First-principles data

Rh4Lu5La (#123) was studied in r2SCAN, where its ΔHf equals -0.8 eV/atom.
Within r2SCAN, Na4SnO3 (Cc) (remark: without LO-TO splitting) is found to have a highest Γ-point phonon frequency of 598 cm^-1.
TaSnAlSrO6 (#160) was studied in r2SCAN+rVV10, where its ΔHf equals -2.9 eV/atom.
Within r2SCAN, BaB2O3F2 (#157) is found to have a magnetic moment per atom of 0.0 Bohr magnetons per atom.
CuLa3Br3 (#221) was studied in r2SCAN+rVV10, where its magnetic moment per atom equals 0.0 Bohr magnetons per atom.
BaGeP2S6 (#7) was studied in r2SCAN, where its high-frequency dielectric constant equals 5.29.
Within r2SCAN, TiCuLi3Se4 (#111) (temperature: 600, doping: 21) is found to have a conductivity effective mass m*c at 600 K for an electron concentration of 10²¹ cm⁻³ of 2.29 m0, an n-type Fermi surface complexity factor Nv*K* (10²¹ cm⁻³, 600 K) of 1.0, a peak thermoelectric power factor (PF) for electrons along the most favorable axis at 600 K with a constant relaxation time of 10 fs of 22.7 μW/(cm K²), an inertial (conductivity) effective mass at 10²¹ holes/cm³ and 600 K of 2.33 m0, a Nv*K* at 600 K for a hole density of 10²¹ cm⁻³ of 1.2 and a maximum p-type power factor along the best axis at 600 K (τ = 10 fs) of 30.9 μW/(cm K²).
Na2AgInF6 (R3) was studied in HSE06, where its computed band gap Eg equals 4.5 eV.